{"formula": "e + WI6 → I + WI5+ + 2e (dissociative ionization, gas phase)", "xc": "B2GP-PLYP-D3(BJ)//ωB97X-D3(BJ)", "remark": "not checked against measurements; a ground state's spin is unsure; the neutral has a lower form", "thermochemical threshold energy at 0 K [eV]": 8.59}
{"formula": "non-crystalline Si3N4 with 4.3 surface NH2 and 4.3 surface NH per square nanometer", "case": "reaction B2H6 → B2H6* (in which its B-H bond parts), 1.16 nm² cell, gas at 10 Pa", "xc": "transition-state theory on optB88-vdW//r²SCAN+rVV10", "remark": "r2SCAN+rVV10 missed its lab check on sticking probabilities; its edge-sharing tetrahedra may be unusually reactive; one patch of a glass that a learned potential made; other bonds change too; the product can fall back, so it assumes a further step that takes 1 s; the slab has a lower form", "log10 of the net rate per site in s⁻¹, ignoring competing reactions (150 °C)": -0.9, "log10 of the net rate per site in s⁻¹, ignoring competing reactions (250 °C)": -3.0, "log10 of the net rate per site in s⁻¹, ignoring competing reactions (350 °C)": -4.4, "log10 of the net rate per site in s⁻¹, ignoring competing reactions (450 °C)": -5.4}
{"formula": "clean (10-10) surface of wurtzite ZnO", "case": "N atom (in C9H24HfN3; bonded to 2 C and Hf, and to Zn of the surface; one of 2 alike) of the adsorbed product of the step Hf(NEtMe)4 → Hf(NEtMe)3* + NEtMe*, coverage 0.75 per nm²", "xc": "r²SCAN+rVV10", "remark": "the product may have lower forms", "bond length N-C [Å]": 1.48, "bond length N-Hf [Å]": 2.28, "bond length N-Zn (to the surface) [Å]": 2.04, "height above the adsorbate-free surface's top heavy atom [Å]": 1.8}
{"formula": "conversion of Mo((CH3)3CN) to Mo plus (CH3)3CN (all adsorbed) on a Mo3Si(110) slab terminated by Si atoms", "xc": "optB88-vdW//rev-vdW-DF2", "remark": "the same calculation in rev-vdW-DF2 missed its lab check", "activation barrier from the adsorbed reactant [eV]": 1.08}